a PdSn(10-10) slab [P6₃/mmc, No. 194] (3.5 Å thin film) was studied in HISS, where its computed E_gap equals 0.00 eV. Experimentally, bulk PdSn (B31, Pnma) has a band gap of 0 eV (a metal, no gap).